We ran HSE06+D3(BJ) on ordered ZrPtSe<sub>2.5</sub>Te<sub>1.5</sub> [P3m1, #156] (+2.4% biaxial strain parallel to (0001)) and found that its computed energy band gap is 0.00 eV.
When Au<sub>15</sub>AgSn<sub>4</sub> [P4/mmm, #123] is calculated with SG4, the formation energy per atom is -0.06 eV per atom.
We ran MACE-MPA-0 (machine-learned potential) on Ni<sub>5</sub>Co<sub>2</sub>Pt<sub>4</sub> [Cm, #8] and found that its volume per atom is 12.9 Å3/atom.
We ran mTASK on Ge2Se5 [C2/m] and found that its conduction-band effective mass is 0.28 m₀.
We ran DFT-PBEsol on K2SnSeTe [P21/m] (+2.25% uniaxial strain along [010], other dimensions held) and found that its strain energy is 1.963 meV atom⁻¹ and its uniaxial stress σ (positive in tension) is 0.816 GPa.
We ran sX-LDA on VBr3 [C2/m] (spins ferromagnetic) and found that its computed energy band gap is 2.21 eV.
We ran DFT-r2SCAN on Ca<sub>3</sub>MgGe<sub>6</sub> [Pm, #6] and found that its electronic DOS in a window of about ±0.2 eV centered on the Fermi energy is 0.153 states/eV per atom.
When BiVCl<sub>6</sub> [R-3, #148] is calculated with DFT-PBEsol, the formation energy per atom is -1.10 eV per atom.